DFT results

According to r2SCAN, rhombohedral CoPtGe₄ (#166) has a plasma frequency of 4.81 eV, a rms Fermi velocity of 7.96 ×10⁵ m/s, a resistivity times mean free path of 17.7 ×10⁻¹⁶ Ω m², a lowest plasma frequency of 4.38 eV, a highest plasma frequency of 5.01 eV and a resistivity times mean free path along best axis of 16.7 ×10⁻¹⁶ Ω m².
According to r2SCAN, HgIrF6 (R-3) has an electron mass (along c) of 17 m_e.
At the r2SCAN level, tetragonal Hf₂IrB₂ (#127) shows a unscreened plasma energy of free electrons of 4.30 eV, a least unscreened plasma energy over polarisations of 3.26 eV, a lowest plasmon of 19.42 eV, a sunlight absorbed by an opaque piece of 48 %, a daylight through a 10 nm film of 29 % and a width of hyperbolic range of 0.00 eV.
At the r2SCAN level, monoclinic La₃Pd₄Au₂ (#12) shows a wavelength (dip in reflectance) of 670 nm and a reflectance (dip in reflectance) of 44 %.
According to r2SCAN, tetragonal Ni₄Si (#87) has an interband ε2 (3 eV) of 8.9 and an interband ε2 (5 eV) of 6.7.
At the r2SCAN level, Hf5Al3N (P63/mcm) shows an absorption of a small sphere in water (400 to 700 nm) of 16 μm²/μm³ and an absorption of a small sphere in water (700 to 1350 nm) of 4.9 μm²/μm³.
According to r2SCAN, MgMnGa2 (P4/mmm) has a colour CIELAB (L*) of 85, a colour CIELAB (a*) of -1, a colour CIELAB (b*) of 0.00 and a colour CIELAB (C*) of 1.
At the r2SCAN level, monoclinic Sr₂Ir₂Ga (#15) shows a plasma frequency of 2.66 eV, a rms Fermi velocity of 3.63 ×10⁵ m/s, a resistivity times mean free path of 27.7 ×10⁻¹⁶ Ω m², a lowest plasma frequency of 2.24 eV, a highest plasma frequency of 3.10 eV and a resistivity times mean free path along best axis of 22.9 ×10⁻¹⁶ Ω m².